Calculated properties

crystal; space group; case; theory; remark; result
La-Co-Ni-Bi compound La9CoNi2Bi3; P-3m1; -; DFT-r2SCAN; -; "mass per unit volume 7.252 g cm⁻³; ⟨dNN⟩ 2.903 angstrom; cell length a 7.620 angstrom; c 9.349 angstrom; mean Co–neighbor distance (6 nearest neighbors) 2.660 angstrom; mean Ni–neighbor distance (6 nearest neighbors) 2.714 angstrom"
Nb3WV2C6; Pm; neutral C vacancy (site 5 of 6), 24-atom cell; DFT-HSE06; -; density of electronic states g(E) within roughly 0.4 eV on either side of the Fermi level 0.300 states/eV per atom
Y-Ir-Bi compound YIrBi; P31m; hafnium atom occupying an yttrium lattice site (Hf_Y), 1 of 9 replaced; DFT-PBEsol; -; substitutional energy 0.54 eV
G-phase Ti6Ni7Al16; -; -; DFT-HSE06; -; density of electronic states g(E) within roughly 0.4 eV on either side of the Fermi level 0.272 states/eV per atom
In-Ga compound In6Ga; C2/m; cadmium atom occupying an indium lattice site (Cd_In) (next to 2 Ga and 10 In), 1 of 24 replaced; DFT-r2SCAN; doubtful: it includes the strain energy of another functional's geometry; substitutional energy 0.16 eV
Ti-Ru-Ni compound Ti4RuNi3; P4/mmm; cobalt atom occupying a nickel lattice site (Co_Ni) (site 2 of 3), 1 of 12 replaced; PET-OMat-S (machine-learned potential); -; substitutional energy -0.12 eV
ScHfZr2; Pnma; (001) surface, 12.8 Å film; r2SCAN+SOC; -; vacuum work function 3.18 eV
SrPd4Si4; I4/m; (101) surface, 8.0 Å film; r2SCAN+rVV10; -; density of electronic states g(E) within roughly 0.2 eV on either side of the Fermi level 0.344 states/eV per atom
cesium rubidium gallium fluoride (Cs2RbGaF6); Fm-3m; (110) face, 9.7 Å thick film; DFT-HSE06; -; "⟨dNN⟩ 2.207 angstrom; slab thickness between the outermost nuclei 8.875 angstrom; minimum nearest-neighbour distance 1.862 angstrom"
rubidium gallium phosphide (RbGaP); C2/m; neutral gallium vacancy (V_Ga), 36-atom supercell; DD-RSH-CAM; -; "computed largest spacing between adjacent energy levels near the Fermi level 0.634 eV; cell spin magnetic moment 1 μB; maximum site-projected spin moment 0.183 μB"
Cu2HgGeS3Se; Cm; arsenic atom occupying a selenium lattice site (As_Se), 1 of 4 replaced; r2SCAN+SOC; doubtful: it includes the strain energy of another functional's geometry; substitutional energy 0.91 eV
Mg2Zn3S4Te; Cm; neutral Cu interstitial, 30-atom cell; DFT-PBEsol; doubtful: the moment doesn't fit the electron count, so bands are partly filled on this k-mesh; "cell spin magnetic moment 0.875 μB; maximum site-projected spin moment 0.059 μB"